First-principles data

otherwise hydrogen-covered silicon (110) face, band of the Si-Si stretch of SiH3 bonded to Si (mixed with the Si-Si stretch of SiH2 bonded to two Si; motion of the slab's own bonds; one mode per cell) at the reacting site before the step Si2H5* → SiH* + SiH4(g) (at two bonded surface atoms (Si-Si2H5 and Si-H)), in-plane cell area of 1.3 nm² by rev-vdW-DF2 (remark: less sure, as it couples to atoms that were held) -> harmonic wavenumber 398 cm^-1
hydroxylated (101) face of α-cristobalite SiO2 with 4.9 OH nm⁻² present as single silanols, band of the wag of CH2 bonded to C and N (mixed with the umbrella of CH3 bonded to C; 4 modes per cell) at the reacting site after the step O-H* + Hf(NEt2)4 → O-Hf(NEt2)3* + HNEt2, in-plane cell area of 1.6 nm² by rev-vdW-DF2 (remark: such values missed their lab check in r2SCAN+rVV10; the product may have lower forms) -> intensity-weighted band centre (harmonic) 1351 cm^-1
adsorbate-free Mo(110), band of the antisymmetric C-H stretch of CH3 bonded to Al (2 modes per cell) at the reacting site after the step AlHMe2 → AlMe2* + H*, in-plane cell area of 1.1 nm² by rev-vdW-DF2 (remark: such values missed their lab check in r2SCAN+rVV10; the product may have lower forms) -> intensity-weighted band centre (harmonic) 3014 cm^-1
β-Si3N4(0001) with surface densities of 6.0 nm⁻² for NH2 and 6.0 nm⁻² for NH, band of the N-H stretch of hydrogen-bonded NH2 bonded to Hf and Si (one mode per cell) at the reacting site after the step N-H* + HfBr4 → N-HfBr3* + HBr, in-plane cell area of 1.5 nm² by DFT (PBEsol) (remark: such values missed their lab check in r2SCAN+rVV10; the product may have lower forms) -> harmonic wavenumber 3029 cm^-1
bare Ru(0001), gain peak (mostly the C-H stretch of CH3 bonded to N; the higher in wavenumber of 2 such) in the infrared difference spectrum (after less before, reacting groups only, field normal to the surface, 20 cm-1 line width) of the step Hf(NMe2)4 → Hf(NMe2)3* + NMe2*, 1.0 nm² cell by r2SCAN+rVV10 (remark: such values missed their lab check in r2SCAN+rVV10; the product may have lower forms) -> harmonic wavenumber 3104 cm^-1
hydroxylated monoclinic HfO2(-111), with 2.3 terminal OH and 2.3 bridging OH per nm², band of the Hf-O stretch of O bonded to Hf and Mo (mixed with the antisymmetric Hf-O stretch of O bonded to three Hf and Mo; the higher in wavenumber of 2 such; 2 modes per cell) at the reacting site after the step O-H* + O-MoO2Cl* → (O)2MoO2* + HCl (earlier: MoO2Cl2 binds at O-H and loses Cl as HCl), 1.3 nm² cell by r2SCAN+rVV10 (remark: such values missed their lab check in r2SCAN+rVV10; other bonds also changed, which the equation doesn't show; the product may have lower forms; less sure, as it couples to atoms that were held) -> intensity-weighted band centre (harmonic) 533 cm^-1, vibrational wavenumber in the harmonic approximation with hydrogen exchanged for deuterium 533 cm^-1
GaN, S_N–F_i complex, charge 0, Cs symmetry, local vibrational mode: the 4th highest of 7, in a phonon gap by DFT (r2SCAN) (remark: its lab check passed, but had no case like this) -> harmonic wavenumber 403 cm^-1
amorphous InGaZnO4 surface with 6.9 OH groups per nm², band of the antisymmetric Si-Cl stretch of Cl bonded to Si (3 modes per cell) at the reacting site before the step O-Si(SiCl3)Cl2* + H2O → O-Si(SiCl3)Cl(OH)* + HCl (earlier: Si2Cl6 binds at O-H and loses Cl as HCl; SiCl3 = trichlorosilyl), in-plane cell area of 1.2 nm² by r2SCAN+rVV10 (remark: such values missed their lab check in r2SCAN+rVV10; one small patch, and a learned potential made the glass) -> intensity-weighted band centre (harmonic) 568 cm^-1, vibrational wavenumber in the harmonic approximation with hydrogen exchanged for deuterium 566 cm^-1